DFT results

At the r²SCAN level, tetragonal CaY2Rh3 in P4/mmm shows a real part of the dielectric function at 633 nm of -5.0 and an imaginary part of the relative permittivity at 633 nm of 9.1.